DFT results

clean InAs (110) facet, reaction PH2C(CH3)3(g) → PHC(CH3)3* + H* (dissociative adsorption; PHC(CH3)3 goes to the In atom and H to the As atom) at two bonded surface atoms (bare In and bare As), 1.57 nm² supercell / HSE06-D3(BJ)//r²SCAN+rVV10 (remark: not checked against measurements) / precursor-state adsorption energy before reaction (negative = bound): -1.30 eV / energy of the product relative to the separated reactants: -0.75 eV
fluorinated rutile GeO2(110) (5.6 nm⁻² terminal F, 5.6 nm⁻² bridging F), etch step *GeF + HF(g) → *GeF-F + H (on 1 O) (HF splitting its H-F bond), cell area 1.07 nm² / r²SCAN+rVV10 (remark: not checked against measurements; sensitive to the slab's thickness) / adsorption energy of the pre-reaction complex (negative if exothermic): -0.36 eV